DFT results

Crystal  Case  Functional  Remark  Change in ideal work of separation per segregant atom, Rice-Wang thermodynamic model, segregant on the WSi2 fracture surface (negative if embrittling) [eV]
interstitial O at the WSi2(110)/TaN(0001) coincidence interface (tetragonal WSi2, Ta-terminated WC-type TaN)  solute coverage 1 atom per 0.71 nm², 4:9 coincidence cell, 0.2° rotation, TaN strained 3.1% and 2.3%  RPBE  the same calculation in r2SCAN missed its lab check; an idealized interface, with no sites tried inside the TaN; the conductor would break within itself first  -0.75